DFT results

hexagonal PbTaSe2 (space group P-6m2) was studied in PBEsol + Boltzmann transport with electron-phonon scattering (remark: the same calculation in r2SCAN missed its lab check on Hall coefficients for a constant mean free path; the lattice has imaginary phonons at 295 K in one or more functionals; so anisotropic that a polycrystal's value can lie far from the mean), where its normal Hall coefficient at 295 K (low field along a, negative for n-type conduction) equals 2.53 ×10⁻¹⁰ m³/C, its ordinary weak-field Hall coefficient at 295 K with the field along the c axis (negative for electron-like carriers) equals 1.13 ×10⁻¹⁰ m³/C, its orientationally averaged weak-field ordinary Hall coefficient at 295 K equals 2.06 ×10⁻¹⁰ m³/C and its phonon-limited Hall mobility at 295 K from direction-averaged transport coefficients equals 5.0 cm²/Vs.